copper molybdenum oxide Cu₂MoO₅ (C2/m, No. 12), neutral oxygen monovacancy (VO) (1-fold site), pure-element reservoirs, 32-atom supercell | r²SCAN | formation enthalpy: 4.0 eV
Nb-Pd compound Nb₃Pd (Pm3̄n, No. 223), neutral niobium monovacancy (VNb), supercell of 32 atoms, under niobium-rich conditions | r²SCAN | formation enthalpy: 2.5 eV
Hf4ZrC4N (R3m), neutral Hf-on-Zr antisite, 40-atom cell, from the pure elements | HSE (remark: doubtful: it includes the strain energy of another functional's geometry) | formation enthalpy: 0.0 eV
Cu₂Ca₃O₄Br₂ (I4/mmm, No. 139), neutral calcium self-interstitial (Caᵢ), pure-element reservoirs, 33-atom supercell | r²SCAN (remark: doubtful: it includes the strain energy of another functional's geometry) | formation enthalpy: 0.0 eV
Cd₂OS (Pnma, No. 62), neutral cadmium monovacancy (VCd) (4-fold site), pure-element reservoirs, 32-atom supercell | r²SCAN | formation enthalpy: 4.3 eV
Al₆PAs₅ (C2, No. 5), neutral arsenic monovacancy (VAs) (site 3 of 3), pure-element reservoirs, 48-atom supercell | optPBE-vdW | formation enthalpy: 4.0 eV
IrGe4 (C2/c), neutral Ir vacancy, 30-atom cell, Ir-rich | optB86b-vdW (remark: doubtful: it includes the strain energy of another functional's geometry) | formation enthalpy: 2.8 eV
Pt5Sn (Cmmm), neutral Sn vacancy, 36-atom cell, Sn-rich | MACE-MPA-0 (machine-learned potential) | formation enthalpy: 2.5 eV
sodium hexafluorotitanate (P3̄1m, No. 162), neutral sodium monovacancy (VNa), pure-element reservoirs, 27-atom supercell | GGA-PBEsol | formation enthalpy: 6.4 eV
calcium lanthanum selenide CaLaSe₂ (I4₁/amd, No. 141), neutral lanthanum antisite on the calcium site (LaCa), pure-element reservoirs, 32-atom supercell | GGA-PBEsol | formation enthalpy: -0.1 eV
Ca2Mg5Y (I4/mmm), neutral H interstitial, 32-atom cell, from the pure elements | DFT-LDA (remark: doubtful: it includes the strain energy of another functional's geometry) | formation enthalpy: -0.4 eV
Ti₄C₂SbP (P6̄m2, No. 187), neutral antimony antisite on the phosphorus site (SbP), pure-element reservoirs, 32-atom supercell | HSE (remark: doubtful: it includes the strain energy of another functional's geometry) | formation enthalpy: 2.3 eV
Mo₃Ge₄Si₂ (C2/m, No. 12), neutral molybdenum monovacancy (VMo) (next to 5 Ge and 5 Si), pure-element reservoirs, 27-atom supercell | GGA-PBEsol | formation enthalpy: 3.1 eV
cubic Laves phase Os₂Th, neutral thorium monovacancy (VTh), supercell of 24 atoms, under osmium-rich conditions | r²SCAN | formation enthalpy: 2.4 eV
tin platinum germanide SnPtGe (F4̄3m, No. 216), neutral germanium antisite on the tin site (GeSn), pure-element reservoirs, 24-atom supercell | WC (remark: doubtful: it includes the strain energy of another functional's geometry) | formation enthalpy: 0.3 eV
K3TiNb2O9 (P-3m1), neutral K vacancy (site 2 of 2), 30-atom cell, from the pure elements | r²SCAN | formation enthalpy: 5.1 eV
La-Sc-Ni-Sn compound LaScNi₂Sn₂ (C2/m, No. 12), neutral scandium monovacancy (VSc), pure-element reservoirs, 24-atom supercell | GGA-PBEsol | formation enthalpy: 3.1 eV
SnGe₄SiN₈ (I4̄, No. 82), neutral nitrogen monovacancy (VN) (next to 2 Ge and 1 Si), pure-element reservoirs, 28-atom supercell | TM (remark: doubtful: it includes the strain energy of another functional's geometry) | formation enthalpy: 3.2 eV
magnesium scandium carbide Mg₂Sc₆C (Fm3̄m, No. 225), neutral magnesium monovacancy (VMg), pure-element reservoirs, 36-atom supercell | r²SCAN | formation enthalpy: 2.4 eV
Rh-In compound Rh₇In₃ (P1̄, No. 2), neutral indium monovacancy (VIn) (next to 12 Rh), supercell of 30 atoms, under indium-rich conditions | r²SCAN | formation enthalpy: 3.5 eV
YbRu2Ge2 (I4/mmm), neutral Yb vacancy, 25-atom cell, from the pure elements | HSE (remark: doubtful: it includes the strain energy of another functional's geometry) | formation enthalpy: 4.1 eV
MoTaS₃Se (P3m1, No. 156), neutral molybdenum antisite on the sulfur site (MoS) (site 3 of 6), pure-element reservoirs, 36-atom supercell | HSE (remark: doubtful: it includes the strain energy of another functional's geometry) | formation enthalpy: 3.9 eV
hafnium palladium silicide HfPdSi (Pnma, No. 62), neutral hafnium antisite on the palladium site (HfPd), pure-element reservoirs, 24-atom supercell | r²SCAN+SOC | formation enthalpy: 2.0 eV
Cr6AlP (Pm-3), neutral Al vacancy, 32-atom cell, from the pure elements | HSE (remark: doubtful: it includes the strain energy of another functional's geometry) | formation enthalpy: 3.3 eV